Calculated properties

Formula, Symmetry, System, Functional, Result
AgAuAs2Te2, P21/c, "temperature: 600, bands: hse06, carriers: holes, doping: 19", "strained cells' levels (r2SCAN, without spin-orbit coupling)", deformation potential E_def of the valence band 2.2 eV
Ni3GaAlGe, P-6m2, -, PBEsol, volume 13.7 A^3/atom
TmGa2Te3, "Immm, no. 71", -, r2SCAN, mass per unit volume 6.65 g/cc; decomposition energy (negative if stable) 186 meV/atom; total DOS at the Fermi energy 0.29 per eV per atom
Mg3SnGe2S6, P-3m1, -, HSE06+D3, E_f -0.96 eV/atom
(S12)(CO2), "R-3m, no. 166", -, the Bethe-Salpeter equation for an X-ray absorption spectrum (on r2SCAN's bands), σ_abs at the first O K-edge XAS peak (BSE) 6.35 Mb
Li3AuZnGaAs3, "C2221, no. 20", -, r2SCAN, volume 17.7 A^3/atom
MgPt2Be2, P4/mbm, (100) surface, r2SCAN, surface energy per unit area 1.63 J/m²
MnGe2O6, Pnnm, -, r2SCAN, shear modulus μ 142 GPa; Young's modulus of elasticity 359 GPa
V2Mn5Co2Ga3, "Immm, no. 71", -, r2SCAN, K_0 109 GPa
LaCoSb2, P4/nmm, -, LDA, E_f -0.70 eV/atom
Cs2Rb3KTa2O8, R3, -, r2SCAN, E_f -2.40 eV/atom
AuGe, "Pmma, no. 51", ISPIN = 1, r2SCAN, volume 20.5 A^3/atom